Calculated properties

Q: What does r²SCAN+rVV10 give for Cs2AuVS4 (No. 70)?
A: The magnetization M is 0.00 μ_B/atom.

Task: estimate the r²SCANh result for SrZnOS (No. 24).
Answer: magnetization M 0.00 μ_B/atom

Q: What does r2SCAN give for SrTa2Nb2O6 (No. 123)?
A: The magnetization M is 0.00 μ_B/atom.

Task: estimate the HSE06 result for β-Zn2P2O7 (C2/m).
Answer: magnetization M 0.00 μ_B/atom

Q: What does r²SCAN+rVV10 give for Eu4BrCl6F (No. 31)?
A: The magnetization M is 2.33 μ_B/atom.

Q: What does HSE06+D3 give for HfTiSe4 (P2/m)?
A: The magnetization M is 0.00 μ_B/atom.

Task: estimate the PBE result for YTi2Si2 (No. 139).
Answer: magnetization M 0.00 μ_B/atom

Task: estimate the PBE result for MnF (Pnma).
Answer: magnetization M 0.00 μ_B/atom